DFT results

r2SCAN meta-GGA predicts that Co6Hf [P-6m2] has a max. atomic moment of 1.88 Bohr magnetons, a saturation magnetization of 1.35 T, an abs(P(E_F)) of 41 % and a ferromagnetic stabilization energy relative to the lowest competing magnetic order of 98.3 meV per magnetic atom.